DFT results

compound, space group, system, functional, remark, valence band maximum below the vacuum level [eV]
α-uranium trioxide, "P-3m1, No. 164", "(10-10) surface plane, 9.8 Å film", HSE06, -, 8.3
lutetium tantalate, "C2/m, No. 12", "(110) surface plane, 11.3 Å film", HSEsol+SOC, -, 7.6
SrWO4, -, "(010) film, about 12 Å thick (on the ordered crystal's own axes), with S for the outermost O", PBEsol, -, 6.3
cesium thallium fluoride CsTlF2, "C2/m, No. 12", "(010) surface plane, 8.3 Å film", HSE06, -, 5.9
Al2SiSe, "I-42d, No. 122", "(110) surface plane, 4.0 Å film", LDA, -, 5.4
W2Mo3S6Se4, Cm, "sheet, 1 layer", r2SCAN+D3(BJ), -, 5.8
barium thorium copper selenide Ba2ThCu2Se5, "C2/m, No. 12", "(010) surface plane, 8.4 Å film", HSEsol, -, 4.8
thiodithiazyl dichloride, -, "bromine-on-sulfur substitution (site 3 of 3) in a sheet, 1 in 15", r2SCAN+D4, doubtful, 6.1